Computed values

## polar o-phase (Pca21) HfO2 (010) film with 6 layers of metal ions and vacuum on both sides, polar axis along c, under -1.5% biaxial strain, clean surfaces
HSE06 on r2SCAN+rVV10 geometries results
remark: not checked against measurements
specific surface energy (mean of both faces, relative to the equally strained crystal): 1.97 J m⁻²
energy with respect to strain-free monoclinic bulk (P21/c): 617.9 meV per cation
ΔE_bulk of the parent crystal at the same strain vs. the strain-free m-phase (P21/c): 96.0 meV per cation
magnitude of the vacuum-level offset between the two faces: 0.00 eV

## free-standing ZrO2 slab (parent phase: monoclinic P21/c, orientation: (001), cation layers: 12), without adsorbed species
r2SCAN on r2SCAN+rVV10 geometries results
remark: not checked against measurements
specific surface energy (mean of both faces): 1.58 J m⁻²
ΔE vs. bulk monoclinic (P21/c): 221.3 meV per cation
magnitude of the vacuum-level offset between the two faces: 0.00 eV

## polar o-phase (Pca21) Hf0.5Zr0.5O2 (101) film with 12 layers of metal ions and vacuum on both sides, (1×2) slab polarized along c, alternating planes of hafnium and zirconium, 1 O²⁻ per 74 Å² cell taken from the negative face and placed on the positive face
r2SCAN on r2SCAN+rVV10 geometries results
remark: not checked against measurements
specific surface energy (mean of both faces): 1.82 J m⁻²
ΔE vs. bulk monoclinic (P21/c): 402.3 meV per cation
parent-crystal ΔE vs. bulk monoclinic (P21/c): 54.6 meV per cation
formation energy per surface charge pair, referenced to the bare film (negative values are favorable): -2.229 eV
vacuum level difference between the polar faces (positive minus negative): 0.96 eV